1. amorphous oxide with a metal composition of In:Ga:Zn = 3:2:1, O atom (bonded to 3 In; 3.84 Å from the defect) at interstitial H (charge -1; as a hydroxyl; nearest metals Ga at 2.3 Å, In at 2.3 Å, In at 2.6 Å, In at 2.9 Å and Ga at 2.9 Å): HSE06 on r²SCAN geometries (remark: such values missed their lab check; a learned potential made the glass; it may ionize in a larger cell; metals trap two of the electrons, and in HSE06 such forms are almost never as stable as charge +1) oxygen-17 quadrupolar coupling C_Q 2.10 MHz
2. theta-alumina, Si$_\text{Al}$-Si$_\text{Al}$, charge +1, spin 1/2, on the Al site with 4 O at a mean 1.77 Å and the Al site with 4 O at a mean 1.77 Å, about Cs symmetry, nucleus: O with 3 Al at 1.75 to 1.86 Å, 3.1 Å from the atom with the most spin: HSE (remark: this charge is never the stable one) ¹⁷O principal hyperfine coupling constant (smallest in magnitude) -18.6 MHz, ¹⁷O principal hyperfine coupling constant (middle by magnitude) -18.7 MHz, largest-magnitude principal value of the ¹⁷O hyperfine tensor -29.0 MHz, core-polarization contribution to the ¹⁷O isotropic hyperfine coupling constant 2.24 MHz
3. the reaction W(C6H6)2(g) + 15/2 O2(g) → W(s) + C6H6(g) + 6 CO2(g) + 3 H2O(g): optB88-vdW//rev-vdW-DF2 (remark: this method missed its lab check, putting depositions too far uphill) reaction energy (electronic) -33.43 eV, free energy of reaction, ΔG$_r$, at 200 °C and a partial pressure of 1 bar for each gas -34.15 eV, free energy of reaction, ΔG$_r$, at 300 °C and a partial pressure of 1 bar for each gas -34.36 eV, free energy of reaction, ΔG$_r$, at 400 °C and a partial pressure of 1 bar for each gas -34.56 eV
4. an O vacancy near the interface of monoclinic HfO2(001) on amorphous SiO2, 6.2 Å into the amorphous SiO2 from interface 1: r²SCAN (remark: one site in one model; shallow levels aren't counted; includes a wider rearrangement of the stack) lowest-formation-energy charge state at the VBM of monoclinic HfO$_2$ 2 e
5. ferroelectric Pca2_1 Hf$_{0.5}$Zr$_{0.5}$O$_2$(001) film sandwiched between O-terminated IrO$_2$(100) electrodes under short-circuit conditions, 8 cation planes thick, ordered alloy, rutile IrO2 strained to fit the film, abrupt single-domain model, polarization counted from cubic fluorite, with 1/2 N added for each outermost cation at its top interface, polarized away from the top interface, planes counted from the interface that the polarization points away from: r²SCAN+rVV10 (remark: not checked against measurements; an electrode reconstructed) layer-projected DOS at the Fermi energy, cation layer 7 0.0025 per eV per cation, layer-projected DOS at the Fermi energy, cation layer 8 0.044 per eV per cation
6. ordered Hf$_{0.5}$Zr$_{0.5}$O$_2$ in Pc, monoclinic, Y$_\text{Hf}$-N$_\text{O}$, polar orthorhombic phase, Hf and Zr in alternate (001) planes, charge +3, spin 1/2, on the O site with 2 Hf and 1 Zr at a mean 2.11 Å, about C1 symmetry, nucleus: Zr with 6 O at 1.99 to 2.24 Å and 1 N at 2.26 Å, 2.26 Å from the atom with the most spin: PBEsol on HSE06 geometries C$_Q$(⁹¹Zr) 52.7 MHz, N↑ − N↓ in the atom's Voronoi cell 0.026 electrons
7. a rearranged form of amorphous SiO2 with free OH, after adsorbing 2.8 HF per nm², 1.45 nm² cell: RPBE//r²SCAN+rVV10 (remark: a rebuilt layer, which a real surface needn't reach; one patch of a glass that a learned potential made) modification-induced vacuum level shift, measured against the potential deep inside the slab 0.37 eV
8. amorphous H$_{12}$Si$_{108}$ (a-Si:H, 10 at.% H), reaction Si-H + HCl → Si-Cl + H2 of one molecule with one Si-H bond, 3-bond average, typical sites: r²SCAN on r²SCAN+rVV10 geometries (remark: barely checked against measurements; a learned potential made the glass; some cells of the glass have a lower form; probably about 0.2 eV too low, to judge by coupled cluster on molecules) saddle-point energy (isolated molecule + pristine glass taken as zero) 1.59 eV
9. a free-standing (210) film of 8 cation layers cut from antipolar orthorhombic (Pbca) HfO2, indexed on a 10.0 × 5.2 × 5.0 Å cell, with 6 H2O taken up on each face per 73 Å² cell: r²SCAN+rVV10 (remark: not checked against measurements) average Bader charge per cation in cation layer 1 from each surface, both sides averaged 2.68 e, average Bader charge per cation in cation layer 2 from each surface, both sides averaged 2.66 e, average Bader charge per cation in cation layer 3 from each surface, both sides averaged 2.66 e, average Bader charge per cation in cation layer 4 from each surface, both sides averaged 2.66 e
10. N_O in the TiN(001)/m-HfO$_2$(010)/TiN(001) stack with 3.7 excess O per nm², within the monoclinic HfO$_2$ layer, d = 7.3 Å from the electrode's outermost plane, interface 1, 3 Hf neighbours, 9.4×10¹³ cm^-2: r²SCAN (remark: one site in one model; not checked against measurements) formation energy with E$_F$ at the electrode Fermi level, relative to N$_2$ and O$_2$ molecules 4.05 eV
11. ZnTe in F-43m, in shear on (111) along [11-2], other stresses relaxed: r²SCAN interatomic distance of the most elongated Zn-Te neighbor pair at 38.5% applied shear strain 2.748 angstrom, interatomic distance of the most elongated Zn-Te neighbor pair at 42% applied shear strain 2.761 angstrom, interatomic distance of the most elongated Zn-Te neighbor pair at 45.5% applied shear strain 2.777 angstrom, interatomic distance of the most elongated Zn-Te neighbor pair at 49% applied shear strain 2.795 angstrom, interatomic distance of the most elongated Zn-Te neighbor pair at 52.5% applied shear strain 2.819 angstrom, interatomic distance of the most elongated Zn-Te neighbor pair at 56% applied shear strain 2.853 angstrom
12. amorphous In-Ga-O with In:Ga = 2:1, O atom (bonded to 3 In and 1 Ga at 1.90 to 2.47 Å), pristine, quenched model 4: r²SCAN (remark: such values missed their lab check; a learned potential made the glass) oxygen-17 quadrupolar coupling C_Q 2.60 MHz, EFG asymmetry parameter η 0.16
13. tantalum nitride (TaN) in P-62m, hexagonal, Ru diffusing by the vacancy mechanism, substitutional on the Ta site, paired with V_Ta: r²SCAN (remark: not checked against measurements; may not be converged with the cell's size) binding energy of the solute–vacancy pair (positive values mean binding) 0.00 eV
14. (Ta, N)-codoped Pbcn Hf$_{0.5}$Zr$_{0.5}$O$_2$ with 12.5% of the cations replaced by Ta and 6.25% of the anions by N, stress-free, Hf$_{14}$Zr$_{14}$Ta$_4$O$_{60}$N$_4$ SQS supercell, one configuration: r²SCAN+rVV10 (remark: not checked against measurements) energy referenced to the polar Pca21 structure 70.8 meV per formula unit
15. cubic Sc2O3 in Ia-3, N on O's site next to a vacancy of Sc, charge +4, C1 symmetry, local vibrational mode: the highest of 5 found about its light atoms: RPBE at r²SCAN's lattice (remark: its lab check passed, but had no case like this) mode frequency (harmonic) 1453 cm^-1
16. bare bixbyite In2O3(111), etch step *OH + *OH → *O + H2O(g) (H2O forming from OH and a neighbouring OH; once the site has reacted with 2 HF), 1.78 nm² cell: r²SCAN+rVV10 (remark: the initial surface may have a lower form) zero-point energy correction to the activation energy -0.08 eV, zero-point correction to the reaction energy to the separated products -0.09 eV
17. vanadium aluminum carbide (V$_2$AlC) in P6$_3$/mmc, hexagonal, Os$_\text{Al}$: PBEsol on r²SCAN geometries (remark: not checked against measurements) heat of solution of osmium (references: bulk Os and bulk Al) 0.85 eV
18. the reaction CH3CH(CH3)NCHCNCH(CH3)CH3* → CH3CH(CH3)NCHCNC(CH3)CH3* + H* on Co/Si-terminated CoSi2(110): RPBE//rev-vdW-DF2 (remark: not checked against measurements) energy change of the surface reaction, each species adsorbed on its own 0.67 eV
19. the reaction 5/2 ZrBr4(g) + Si2Cl6(g) + 5 H2(g) → ZrSi2(s) + 3/2 ZrCl4(g) + 10 HBr(g): optB88-vdW//rev-vdW-DF2 (remark: this method missed its lab check, putting depositions too far uphill) reaction energy (electronic) 8.67 eV, free energy of reaction, ΔG$_r$, at 200 °C and a partial pressure of 1 bar for each gas 6.40 eV, free energy of reaction, ΔG$_r$, at 300 °C and a partial pressure of 1 bar for each gas 5.96 eV, free energy of reaction, ΔG$_r$, at 400 °C and a partial pressure of 1 bar for each gas 5.54 eV
20. amorphous Ga-Zn-O with Ga:Zn = 1:2, O atom (of a hydroxyl; neighbours Zn at 2.05 Å (which has 3 O), Zn at 2.08 Å (5 O), Zn at 2.16 Å (5 O); H at 0.968 Å; 0.97 Å from the defect) at interstitial H (charge -1; as a hydroxyl; nearest metals Zn at 2.2 Å, Zn at 2.4 Å, Zn at 2.4 Å, Zn at 2.4 Å and Zn at 2.7 Å): HSE06 on r²SCAN geometries (remark: such values missed their lab check; a learned potential made the glass; metals trap two of the electrons, and in HSE06 such forms are almost never as stable as charge +1; includes a lasting rearrangement of the glass) oxygen-17 quadrupolar coupling C_Q -6.80 MHz, EFG asymmetry parameter η 0.24
21. vanadium (V) in Im-3m, cubic, F$_\text{i}$, energetically preferred site, F with 6 neighboring V, referenced to F$_2$ gas: RPBE on rescaled r²SCAN geometries (remark: not checked against measurements; run without spin, though r2SCAN would give the crystal moments) dissolution energy neglecting zero-point vibrations -1.59 eV, zero-point-corrected dissolution energy (zero-point term from r²SCAN) -1.55 eV
22. chromium impurity at the CSL Σ5 (310)[001] symmetric tilt boundary in fcc iridium, area per solute atom of 0.94 nm²: r²SCAN (remark: not checked against measurements) E(solute at its most stable site on either fracture surface) − E(solute on a substitutional site in bulk Ir) -0.25 eV
23. amorphous Ga-Zn oxide (Ga:Zn = 2:1), Zn atom (bonded to 4 O at 1.98 to 2.13 Å), defect-free, quenched sample 4: r²SCAN (remark: such values missed their lab check; a learned potential made the glass) nuclear quadrupole coupling constant C_Q of ⁶⁷Zn -21.4 MHz, EFG asymmetry parameter η 0.85
24. gas-phase abstraction reaction of MoCl$_4$ with GeH$_3$ to give MoCl$_3$ and GeH$_3$Cl: r²SCAN-D4//ωB97X-D3(BJ) (remark: the same calculation in ωB97M-V missed its lab check on transition metals' reaction enthalpies) enthalpy change from reactants to products at 298 K -50.1 kJ mol⁻¹